crystal  symmetry  theory  result
CaY2Ga9  P4/mmm  DFT (r2SCAN)  formation energy -0.5 eV per atom
TaWSi  Pnma, #62  DFT (r2SCAN)  absorption of a small sphere in water (400 to 700 nm) 12 μm²/μm³; absorption of a small sphere in water (700 to 1350 nm) 5.3 μm²/μm³